Calculated properties

Compound & Space group & Case & Functional & Remark & Result \\
\hline
ScB5P6 & Amm2 & - & r2SCAN+rVV10 & doubtful: it relaxed to a cell whose proportions differ from the given one's by over 8% & density of states within about 0.4 eV of the Fermi level 0.144 states/eV per atom \\
YMn2Al3 & P6/mmm & - & DFT (PBEsol) & - & density of states within about 0.4 eV of the Fermi level 0.815 states/eV per atom; spin polarisation near the Fermi level -27.27 %; largest spin moment on one atom 2.460 μB \\
CsRbAg2F6 & I422 & - & WC & - & density of states within about 0.4 eV of the Fermi level 0.254 states/eV per atom \\
ZrWN$_2$ & P$\bar{6}$ & - & DFT (PBE) & - & density of states within about 0.4 eV of the Fermi level 0.165 states/eV per atom \\
HfZrTa2O8 & P-4m2 & - & DFT (PBE) & doubtful & density of states within about 0.4 eV of the Fermi level 0.550 states/eV per atom \\
Ti$_{12}$In$_2$TlSn & P$\bar{6}$m2 & +0.75% uniaxial deformation along [0001] & PW91 & - & density of states within about 0.4 eV of the Fermi level 1.215 states/eV per atom \\
Sn$_2$Ge$_3$Si$_7$ & Cm & -1.5% uniaxial deformation along [001] & DFT (r2SCAN) & - & density of states within about 0.4 eV of the Fermi level 0.141 states/eV per atom; energy relative to the unstrained cell 2.720 meV/atom; uniaxial stress, positive in tension -2.538 GPa \\
Mo3ReS8 & P-6m2 & at 0.5 GPa & SCAN & - & density of states within about 0.4 eV of the Fermi level 0.236 states/eV per atom \\
CaMg4Ta & P-6m2 & - & DFT (PBE) & - & density of states within about 0.4 eV of the Fermi level 0.841 states/eV per atom \\
HfTi$_2$TaO$_8$ & Pm & - & DFT (r2SCAN) & - & density of states within about 0.4 eV of the Fermi level 0.260 states/eV per atom; spin polarisation near the Fermi level 73.05 %; largest spin moment on one atom 0.362 μB \\
EuPb$_3$ & P4/mmm & - & WC & - & density of states within about 0.4 eV of the Fermi level 0.979 states/eV per atom; largest spin moment on one atom 6.752 μB \\
HfTaSi$_2$ & Pmm2 & under 2.5 GPa pressure & optB88-vdW & - & density of states within about 0.4 eV of the Fermi level 0.457 states/eV per atom \\
Pd$_7$Ge$_2$Si$_2$ & P3m1 & - & DFT (PBE) & - & density of states within about 0.4 eV of the Fermi level 0.325 states/eV per atom \\
Sn$_2$CGe & P3m1 & - & r2SCAN+D3(BJ) & - & density of states within about 0.4 eV of the Fermi level 0.159 states/eV per atom \\
Ta$_3$MoS$_7$Se & P3m1 & - & r2SCAN+D3(BJ) & doubtful & density of states within about 0.4 eV of the Fermi level 0.460 states/eV per atom \\
Hf$_2$ZrC$_3$ & Fmmm & - & DFT (PBEsol) & - & density of states within about 0.4 eV of the Fermi level 0.143 states/eV per atom \\
Mn$_2$Pt$_2$GaBi & R3m & non-spin-polarized & DFT (PBEsol) & - & density of states within about 0.4 eV of the Fermi level 1.949 states/eV per atom \\
Pd$_8$In$_3$Sn & P$\bar{6}$m2 & under 8 GPa pressure & DFT (PBE) & - & density of states within about 0.4 eV of the Fermi level 0.376 states/eV per atom \\
HfNb$_2$SnO$_8$ & P$\bar{4}$m2 & - & DFT (PBE) & - & density of states within about 0.4 eV of the Fermi level 0.199 states/eV per atom \\
Ta2MoCo9 & R3m & -1.6% biaxial strain in the (0001) plane & DFT (PBE) & - & density of states within about 0.4 eV of the Fermi level 0.927 states/eV per atom \\
Nb$_2$TiCrN$_4$ & P2/m & - & DFT (PBEsol) & - & density of states within about 0.4 eV of the Fermi level 0.546 states/eV per atom; largest spin moment on one atom 2.299 μB \\
HfNb$_2$TiSi$_8$ & Cm & - & LDA (VWN) & - & density of states within about 0.4 eV of the Fermi level 0.409 states/eV per atom \\
PtPb2 & P31m & - & DFT (LDA) & - & density of states within about 0.4 eV of the Fermi level 0.495 states/eV per atom \\
TiZr$_2$Ta$_5$Si$_4$ & Cmm2 & - & DFT (r2SCAN) & - & density of states within about 0.4 eV of the Fermi level 0.555 states/eV per atom \\